DFT-HSE06 predicts that α-Li3BN2 has a theoretical band gap of 4.69 eV.
DFT-HSE06 predicts that C6H10O2N2·H2O (P-1) has a theoretical band gap of 6.12 eV.
DFT-HSE06 gives SrTi2O5 (Cmcm) a theoretical band gap of 3.92 eV.
DFT-r2SCAN gives YO2H (P2_1/m) a theoretical band gap of 4.78 eV.
DFT-HSE06 gives V3AgO8 (C2/m) a theoretical band gap of 1.12 eV.
DFT-HSE06 gives GaZnAgSe3 (Cc) a theoretical band gap of 1.45 eV.
DFT-HSE06 predicts that IrBe8Zn7S16 (P1) has a theoretical band gap of 1.55 eV.
DD-r2SCANH with spin-orbit coupling gives cubic Mo2HfO8 (P2_13) a theoretical band gap of 6.36 eV.